Computed values

[r²SCAN] C14 Laves phase ScTc2 (P63/mmc): density = 7.95 g cm⁻³, decomposition energy ΔEd (compound minus competing phases) = -111 meV per atom, D(EF) = 1.04 per eV per atom
[r²SCAN] Gd2CuTiO6 (P21/m, #11), (121) surface plane: ionization potential (IP) = 5.83 eV
[r²SCAN] ScNi (Pm-3m, #221), (211) surface plane, no spin: electron work function = 3.30 eV
[r²SCAN] Ca4MgIr (F-43m, #216): magnetic moment per atom = 0.00 Bohr magnetons per atom
[r2SCAN+U] W3O5NH (P31m, #157): enthalpy of formation = -1.48 eV atom⁻¹
[r²SCAN] Th3As4 (Pnma), (001) surface: surface energy = 0.81 J m-2
[HSE06] Ga4Ge3O12 (C2/m, #12): calculated energy gap = 3.94 eV
[HSE06] CuGeAsS (R3m, #160): ε_inf = 11.09, min. optical phonon freq. (Γ point) = 67 cm⁻¹, highest Γ-point phonon frequency including LO–TO splitting = 425 cm⁻¹
[r²SCAN] Ba5Nb2O9 (I4/mmm, #139): volume per atom = 16.8 Å^3/atom
[PBEsol] ScZrTc2 (Fm-3m, #225): bulk modulus B0 = 168 GPa
[r²SCAN] RaThInP3 (Cmcm): magnetic moment per atom = 0.00 Bohr magnetons per atom
[phonons at Γ and the response to a field (r2SCAN)] MgIn2SnO6 (Ibca), temperature: 300, bands: hse06, carriers: electrons, doping: 19: static permittivity entered in the AMSET transport calculation = 10.0, effective energy of the polar optical phonons = 69 meV
[r2SCANh] Cu5V2O8 (P-1, #2) (remark: the magnetic order is undecided): magnetic moment per atom = 0.07 Bohr magnetons per atom
[Boltzmann equation in r2SCAN] Be2SiO4 (R-3), temperature: 300: average κL at 300 K (BTE, r2SCAN) = 63.09 W/mK, smallest principal value of the lattice thermal conductivity tensor at 300 K from the Boltzmann transport equation with r²SCAN = 52.11 W/mK, lattice thermal conductivity anisotropy ratio κ_max/κ_min at 300 K (BTE, r2SCAN) = 1.63, average relative linewidth ⟨Γ/ω⟩ at 300 K from the r2SCAN phonon Boltzmann equation = 0.31 %, proportion of κL due to wave-like phonon tunnelling at 300 K (Boltzmann equation, r2SCAN) = 1.43 %
[r²SCAN] Sc4BiS2 (Cmcm, #63): shear modulus = 45 GPa, E = 115 GPa
[r²SCAN] Pd3AuO4 (Cmmm): maximum atomic magnetic moment μ_max = 0.34 μ_B, Js = 0.00 T, abs((N_↑ − N_↓)/(N_↑ + N_↓)) at EF = 0.00 %, FM stabilisation energy against the most favourable competing order = -22 meV per magnetic atom
[r²SCAN] RhBO3 (P6322), (0001) surface (remark: may be polar): surface energy = 2.82 J m-2
[r²SCAN] YHfN2 (Fd-3m, #227): enthalpy of formation = -1.99 eV atom⁻¹
[r²SCAN] Lu2Mg2BeHfTi2O12 (I41/acd, #142): density = 6.63 g cm⁻³, decomposition energy ΔEd (compound minus competing phases) = 121 meV per atom, E_coh = 6.63 eV atom⁻¹
[r²SCAN] orthorhombic ZnSnN2 (Pna21, #33), (100) surface plane: surface energy = 1.65 J m-2
[r²SCAN] Ti5O4N3 (C2/m): plasma frequency anisotropy ωp,mid/ωp,max along the principal axes = 0.64, solar absorptance of a flat surface = 54 %, T_vis (daylight, 200 nm thick film) = 2 %, Q_LSP (−ε′/ε″) at 555 nm = 0.00, reflectivity R(λ = 555 nm) = 17 %, absolute reflectance anisotropy between polarizations at 555 nm = 24 points
[Meep, on r2SCAN with the gap of HSE06] LiBa2GaP2Se (I-4m2, #119): extinction ratio of the wire-grid polariser at a wavelength of 248 nm = 43.4 dB, optical transmission through the wire-grid polarizer (WGP) at 248 nm = 40 %
[r²SCAN] V2H (P42/mnm, #136), (210) surface plane: surface energy = 2.00 J m-2
[r²SCAN] Nb3Ag (Cmmm, #65), spin-orbit: if heavy: α²F-weighted log-average phonon energy from r2SCAN, including any correction for SOC = 16.2 meV, intrinsic London penetration depth from r²SCAN, with any correction for spin-orbit coupling = 42 nm, intrinsic coherence length ξ0 (r²SCAN, SOC-corrected where applicable) = 499 nm, spread of the SC gap Δ(k) over the FS (r2SCAN, incl. any SOC correction) = 65 %, electron–phonon coupling constant times mean square phonon energy (r2SCAN, including any spin–orbit correction) = 171 meV²